{"compound": "Nb6VNi", "space_group": "#139", "method": "r2SCAN", "electrons per atom (filled shells, Nb 4d)": 4.3, "band centre from the Fermi level (filled shells, Nb 4d) [eV]": -1.99, "electrons per atom (filled shells, V 3d)": 3.9, "band centre from the Fermi level (filled shells, V 3d) [eV]": -1.38, "electrons per atom (filled shells, Ni 3d)": 8.7, "band centre from the Fermi level (filled shells, Ni 3d) [eV]": -2.30}
{"compound": "C17H15N2O3P", "space_group": "#2", "method": "r2SCAN+rVV10", "electrons per atom (filled shells, C 2p)": 2.8, "band centre from the valence band top (filled shells, C 2p) [eV]": -4.48, "electrons per atom (filled shells, H 1s)": 0.7, "band centre from the valence band top (filled shells, H 1s) [eV]": -5.90, "electrons per atom (filled shells, P 3p)": 1.7, "band centre from the valence band top (filled shells, P 3p) [eV]": -5.57}
{"compound": "Cs3AuTe2", "space_group": "R-3c", "method": "r2SCAN+rVV10", "electrons per atom (filled shells, Te 5p)": 5.1, "band centre from the valence band top (filled shells, Te 5p) [eV]": -0.95}
{"compound": "US4Cl", "space_group": "#2", "method": "r2SCAN+rVV10", "electrons per atom (filled shells, U 6d)": 2.6, "electrons per atom (filled shells, U 5f)": 2.8, "band centre from the valence band top (filled shells, U 5f) [eV]": -1.16, "electrons per atom (filled shells, S 3p)": 4.1, "band centre from the valence band top (filled shells, S 3p) [eV]": -3.30, "electrons per atom (filled shells, Cl 3p)": 5.4}
{"compound": "CaZnIn4", "space_group": "#63", "method": "r2SCAN", "electrons per atom (filled shells, Zn 3d)": 10, "band centre from the Fermi level (filled shells, Zn 3d) [eV]": -8.04, "electrons per atom (filled shells, In 5s)": 1.3, "band centre from the Fermi level (filled shells, In 5s) [eV]": -5.35, "electrons per atom (filled shells, In 5p)": 2.3, "band centre from the Fermi level (filled shells, In 5p) [eV]": -3.29}
{"compound": "Ba2RhZn3Sn4", "space_group": "#115", "method": "r2SCAN", "electrons per atom (filled shells, Sn 5s)": 1.7, "band centre from the Fermi level (filled shells, Sn 5s) [eV]": -7.38, "electrons per atom (filled shells, Sn 5p)": 3.4, "band centre from the Fermi level (filled shells, Sn 5p) [eV]": -2.61}
{"compound": "RhGeSe4", "space_group": "#12", "method": "r2SCAN+rVV10", "electrons per atom (filled shells, Rh 4d)": 7.9, "band centre from the Fermi level (filled shells, Rh 4d) [eV]": -2.69, "electrons per atom (filled shells, Ge 4s)": 1.4, "band centre from the Fermi level (filled shells, Ge 4s) [eV]": -8.73, "electrons per atom (filled shells, Ge 4p)": 2.3, "electrons per atom (filled shells, Se 4p)": 4.2}
{"compound": "LaPdAl2", "space_group": "#63", "method": "r2SCAN", "electrons per atom (filled shells, Al 3p)": 2.1, "band centre from the Fermi level (filled shells, Al 3p) [eV]": -2.54}
{"compound": "Sr2AuGa2", "space_group": "#12", "method": "r2SCAN", "electrons per atom (filled shells, Au 5d)": 9.7, "band centre from the Fermi level (filled shells, Au 5d) [eV]": -4.75, "electrons per atom (filled shells, Ga 4s)": 1.5, "band centre from the Fermi level (filled shells, Ga 4s) [eV]": -6.03, "electrons per atom (filled shells, Ga 4p)": 2.8, "band centre from the Fermi level (filled shells, Ga 4p) [eV]": -1.78}
{"compound": "YMn2BC", "space_group": "#8", "method": "r2SCAN", "electrons per atom (filled shells, Y 4d)": 2.1, "electrons per atom (filled shells, Mn 3d)": 5.7, "band centre from the Fermi level (filled shells, Mn 3d) [eV]": -2.48, "electrons per atom (filled shells, B 2p)": 2.7, "band centre from the Fermi level (filled shells, B 2p) [eV]": -2.89, "electrons per atom (filled shells, C 2p)": 3.3}
{"compound": "PuTcB2", "space_group": "#62", "method": "r2SCAN", "electrons per atom (filled shells, B 2p)": 2.3, "band centre from the Fermi level (filled shells, B 2p) [eV]": -3.82}
{"compound": "V2OF7", "space_group": "#7", "method": "r2SCAN+U+rVV10", "electrons per atom (filled shells, V 3d)": 2.7, "band centre from the valence band top (filled shells, V 3d) [eV]": -4.77, "electrons per atom (filled shells, O 2p)": 4.5, "band centre from the valence band top (filled shells, O 2p) [eV]": -3.68, "electrons per atom (filled shells, F 2p)": 5.5, "band centre from the valence band top (filled shells, F 2p) [eV]": -4.20}
{"compound": "Y4IrCu3", "space_group": "#25", "method": "r2SCAN", "electrons per atom (filled shells, Y 4d)": 2.1, "band centre from the Fermi level (filled shells, Y 4d) [eV]": -2.06, "electrons per atom (filled shells, Ir 5d)": 8.2, "band centre from the Fermi level (filled shells, Ir 5d) [eV]": -2.51, "electrons per atom (filled shells, Cu 3d)": 9.7, "band centre from the Fermi level (filled shells, Cu 3d) [eV]": -3.34}
{"compound": "Y2Rh3ZnSi4", "space_group": "P-4m2", "method": "r2SCAN", "electrons per atom (filled shells, Y 4d)": 2.1, "band centre from the Fermi level (filled shells, Y 4d) [eV]": -2.62, "electrons per atom (filled shells, Rh 4d)": 8.5, "band centre from the Fermi level (filled shells, Rh 4d) [eV]": -3.12, "electrons per atom (filled shells, Zn 3d)": 9.9, "band centre from the Fermi level (filled shells, Zn 3d) [eV]": -7.68}
{"compound": "Y4RhSnGe4", "space_group": "#12", "method": "r2SCAN", "electrons per atom (filled shells, Sn 5p)": 2.6, "band centre from the Fermi level (filled shells, Sn 5p) [eV]": -3.24, "electrons per atom (filled shells, Ge 4s)": 1.3, "band centre from the Fermi level (filled shells, Ge 4s) [eV]": -9.01, "electrons per atom (filled shells, Ge 4p)": 2.9, "band centre from the Fermi level (filled shells, Ge 4p) [eV]": -3.05}
{"compound": "CsInUTe3", "space_group": "#11", "method": "r2SCAN+rVV10", "electrons per atom (filled shells, Cs 5p)": 6.0, "band centre from the Fermi level (filled shells, Cs 5p) [eV]": -9.35, "electrons per atom (filled shells, In 5s)": 1.3, "band centre from the Fermi level (filled shells, In 5s) [eV]": -4.83, "electrons per atom (filled shells, In 5p)": 1.7, "electrons per atom (filled shells, U 6d)": 2.3}
{"compound": "CoNi14Pd", "space_group": "#38", "method": "r2SCAN", "electrons per atom (filled shells, Co 3d)": 7.7, "band centre from the Fermi level (filled shells, Co 3d) [eV]": -2.92, "electrons per atom (filled shells, Ni 3d)": 8.8, "band centre from the Fermi level (filled shells, Ni 3d) [eV]": -2.34, "electrons per atom (filled shells, Pd 4d)": 9.3, "band centre from the Fermi level (filled shells, Pd 4d) [eV]": -4.10}
{"compound": "Pt6Zn2B", "space_group": "Fm-3m", "method": "r2SCAN", "electrons per atom (filled shells, Pt 5d)": 9.0, "band centre from the Fermi level (filled shells, Pt 5d) [eV]": -3.32, "electrons per atom (filled shells, Zn 3d)": 10, "band centre from the Fermi level (filled shells, Zn 3d) [eV]": -7.01, "electrons per atom (filled shells, B 2p)": 2.6, "band centre from the Fermi level (filled shells, B 2p) [eV]": -5.98}
{"compound": "Nb5Rh", "space_group": "#65", "method": "r2SCAN", "electrons per atom (filled shells, Nb 4d)": 4.2, "band centre from the Fermi level (filled shells, Nb 4d) [eV]": -2.00, "electrons per atom (filled shells, Rh 4d)": 8.2, "band centre from the Fermi level (filled shells, Rh 4d) [eV]": -3.31}
{"compound": "Rb2BiPuSe4", "space_group": "P2/m", "method": "r2SCAN+rVV10", "electrons per atom (filled shells, Pu 5f)": 5.3, "band centre from the valence band top (filled shells, Pu 5f) [eV]": -0.61, "electrons per atom (filled shells, Se 4p)": 4.8, "band centre from the valence band top (filled shells, Se 4p) [eV]": -2.33}
{"compound": "C6H8N3O9PPb", "space_group": "#2", "method": "r2SCAN+rVV10", "electrons per atom (filled shells, H 1s)": 0.6, "band centre from the valence band top (filled shells, H 1s) [eV]": -5.63}
{"compound": "CsYbAlSe3", "space_group": "#63", "method": "r2SCAN+rVV10", "electrons per atom (filled shells, Cs 5p)": 6.0, "band centre from the Fermi level (filled shells, Cs 5p) [eV]": -10.37, "electrons per atom (filled shells, Yb 5d)": 1.6, "electrons per atom (filled shells, Yb 4f)": 13.7, "band centre from the Fermi level (filled shells, Yb 4f) [eV]": -0.16, "electrons per atom (filled shells, Al 3p)": 1.7}
{"compound": "Sr2CuTaS5", "space_group": "#36", "method": "r2SCAN", "electrons per atom (filled shells, Cu 3d)": 9.6, "band centre from the Fermi level (filled shells, Cu 3d) [eV]": -2.47, "electrons per atom (filled shells, Ta 5d)": 3.6, "electrons per atom (filled shells, S 3p)": 5.0, "band centre from the Fermi level (filled shells, S 3p) [eV]": -2.91}
{"compound": "Mg2GeO4", "space_group": "#70", "method": "r2SCAN", "electrons per atom (filled shells, Ge 4s)": 0.5, "band centre from the valence band top (filled shells, Ge 4s) [eV]": -6.36, "electrons per atom (filled shells, Ge 4p)": 1.0, "band centre from the valence band top (filled shells, Ge 4p) [eV]": -3.67, "electrons per atom (filled shells, O 2p)": 5.2, "band centre from the valence band top (filled shells, O 2p) [eV]": -2.04}
{"compound": "Y3Mg3IrCu2", "space_group": "#189", "method": "r2SCAN", "electrons per atom (filled shells, Y 4d)": 2.3, "band centre from the Fermi level (filled shells, Y 4d) [eV]": -1.93, "electrons per atom (filled shells, Ir 5d)": 8.5, "band centre from the Fermi level (filled shells, Ir 5d) [eV]": -2.45, "electrons per atom (filled shells, Cu 3d)": 9.7, "band centre from the Fermi level (filled shells, Cu 3d) [eV]": -3.23}
{"compound": "V3Ru4Si", "space_group": "#166", "method": "r2SCAN", "electrons per atom (filled shells, V 3d)": 3.8, "band centre from the Fermi level (filled shells, V 3d) [eV]": -2.76, "electrons per atom (filled shells, Ru 4d)": 7.4, "band centre from the Fermi level (filled shells, Ru 4d) [eV]": -3.55, "electrons per atom (filled shells, Si 3p)": 2.8, "band centre from the Fermi level (filled shells, Si 3p) [eV]": -4.99}
{"compound": "CaPdPtGe2", "space_group": "P4/nmm", "method": "r2SCAN", "electrons per atom (filled shells, Ge 4p)": 3.0, "band centre from the Fermi level (filled shells, Ge 4p) [eV]": -3.57}
{"compound": "CuC10N2H8Cl4", "space_group": "#2", "method": "r2SCAN+rVV10", "electrons per atom (filled shells, N 2p)": 3.6, "band centre from the valence band top (filled shells, N 2p) [eV]": -5.42, "electrons per atom (filled shells, H 1s)": 0.7, "band centre from the valence band top (filled shells, H 1s) [eV]": -6.58, "electrons per atom (filled shells, Cu 3d)": 9.3, "band centre from the valence band top (filled shells, Cu 3d) [eV]": -2.09}
{"compound": "Tl3AsSe4", "space_group": "#62", "method": "r2SCAN+rVV10", "electrons per atom (filled shells, Se 4p)": 4.4, "band centre from the valence band top (filled shells, Se 4p) [eV]": -2.24}
{"compound": "Zr3FeCo8", "space_group": "#160", "method": "r2SCAN", "electrons per atom (filled shells, Zr 4d)": 3.3, "band centre from the Fermi level (filled shells, Zr 4d) [eV]": -2.71, "electrons per atom (filled shells, Fe 3d)": 6.6, "band centre from the Fermi level (filled shells, Fe 3d) [eV]": -3.29, "electrons per atom (filled shells, Co 3d)": 7.8, "band centre from the Fermi level (filled shells, Co 3d) [eV]": -2.62}
{"compound": "Y2BeAlBO7", "space_group": "#4", "method": "r2SCAN", "electrons per atom (filled shells, Y 4d)": 1.1, "band centre from the valence band top (filled shells, Y 4d) [eV]": -2.27, "electrons per atom (filled shells, Al 3p)": 0.7, "band centre from the valence band top (filled shells, Al 3p) [eV]": -3.27, "electrons per atom (filled shells, B 2p)": 1.0, "band centre from the valence band top (filled shells, B 2p) [eV]": -4.67}
{"compound": "SrSbSe2F", "space_group": "#129", "method": "r2SCAN+rVV10", "electrons per atom (filled shells, Sb 5s)": 1.9, "band centre from the Fermi level (filled shells, Sb 5s) [eV]": -9.04, "electrons per atom (filled shells, Sb 5p)": 2.2, "band centre from the Fermi level (filled shells, Sb 5p) [eV]": -3.81, "electrons per atom (filled shells, Se 4p)": 4.7, "band centre from the Fermi level (filled shells, Se 4p) [eV]": -2.58}